Computed values

| Formula | Space group | Case | Method | Remark | Formation energy [eV per atom] |
|---|---|---|---|---|---|
| PbSi7C3Ge5 | No. 160 | - | r²SCAN+SOC | doubtful: it includes the strain energy of another functional's geometry | 0.4 |
| CsNa2As | No. 166 | - | rSCAN | doubtful: it includes the strain energy of another functional's geometry | -0.5 |
| ordered SnS0.75Te0.25 | No. 15 | - | DFT (r2SCAN) | doubtful: it includes the strain energy of another functional's geometry | -0.3 |
| Cr3Os | No. 223 | - | GAM | - | 0.2 |
| ordered Cs2.5K0.5P | No. 187 | - | DFT (r2SCAN) | - | -0.3 |
| VZnBi | No. 139 | - | DFT (LDA) | doubtful: it includes the strain energy of another functional's geometry | 0.1 |
| TiW3C2N2 | P3m1 | - | hybrid DFT (HSE06) | - | -0.3 |
| LaSiTe3 | No. 162 | - | r²SCAN+D3(BJ) | - | -0.9 |
| Nb2W3Mo4 | No. 164 | - | hybrid DFT (HSE06) | - | -0.1 |
| U2Cu4Sb5 | No. 139 | - | DFT (r2SCAN) | - | -0.3 |
| Mg2Al2Te5 | No. 164 | - | HSE06+D3(BJ) | doubtful: it includes the strain energy of another functional's geometry | -0.7 |
| Sc4CSeS2 | No. 74 | Imma ordering, 62% unlike pairs | BLYP | doubtful: it includes the strain energy of another functional's geometry | -1.6 |
| La4In5O13 | No. 55 | - | SevenNet-0 (machine-learned potential) | - | -2.4 |
| B2Al4As5P | No. 156 | - | optB88-vdW | doubtful: it includes the strain energy of another functional's geometry | -0.3 |
| AgC4As3 | No. 46 | - | DFT (LDA) | doubtful: it includes the strain energy of another functional's geometry | 0.9 |
| germanium carbide (GeC) | No. 187 | - | DFT (LDA) | doubtful: it includes the strain energy of another functional's geometry | 1.6 |
| Fe2Co2Al | No. 166 | - | RPA@PBEsol | doubtful: it includes the strain energy of another functional's geometry | -0.2 |
| AlSc2CSn | P4/mmm | - | RPA@r²SCAN | - | -0.6 |
| Co3Ni3Ru2 | No. 47 | - | DFT (r2SCAN) | doubtful: it includes the strain energy of another functional's geometry | 0.1 |
| Mg6Rh2Pt | P-3m1 | - | SCAN | doubtful: it includes the strain energy of another functional's geometry | -0.6 |
| ordered MnSe0.5Te0.5 | No. 59 | - | WC | not the ground state; doubtful: it includes the strain energy of another functional's geometry | 0.0 |
| Pd2ZrPb3 | Fmm2 | - | optPBE-vdW | - | -0.2 |
| In4AlN3Sb2 | Cm | - | DFT-PBEsol | - | -0.1 |
| Ti4PbSiN2 | No. 187 | - | DFT (r2SCAN) | - | -1.1 |
| Fe4CoNi2 | No. 42 | - | PET-OMat-S (machine-learned potential) | - | 0.0 |
| SrPt2SiGe | No. 107 | - | MACE-MPA-0 (machine-learned potential) | - | -0.8 |
| Co3FePdNi3 | No. 99 | - | SevenNet-l3i5 (machine-learned potential) | - | 0.0 |
| V2ReS4Se2 | P3m1 | - | optB88-vdW | doubtful: it includes the strain energy of another functional's geometry | -0.8 |
| InZnI3 | No. 12 | - | rev-vdW-DF2 | - | -0.8 |
| Ba4Mg3Cu | No. 123 | - | rMS-RPBEl | - | 0.0 |
| Sc3CoIn3Ge2 | P-62m | - | DFT (LDA) | doubtful: it includes the strain energy of another functional's geometry | -0.6 |
| ordered K0.5Na0.5Sr0.5Ca0.5Br3 | No. 146 | - | DFT (r2SCAN) | - | -2.3 |